DFT results

Crystal, Space group, Method, Bulk modulus B [GPa], measured
La5Y3As8, R-3m, r²SCAN+rVV10, 76, -
Pb4Os6O19, I23, r²SCAN, 133, -
CuRuHf2, No. 123, r²SCAN, 168, -
RuNiCoTa, No. 47, r²SCAN, 238, -
Ir6TiHf, No. 123, r²SCAN, 309, -
AuIrLa2, No. 166, r²SCAN, 65, -
Co2Ca3O7, No. 36, r²SCAN+U, 150, -
CsIO3, No. 160, r²SCAN, 23, -
V2O3, P1, r²SCAN+U, 164, "V2O3 (karelianite, R-3c): bulk modulus = 171 GPa (isothermal, pressure derivative assumed 4, high-pressure XRD)"
Zn2La2O5, No. 62, r²SCAN, 124, -
Nb2TaTi2B6, No. 65, r²SCAN, 264, -
La3Ba2Te6, No. 12, r²SCAN+rVV10, 34, -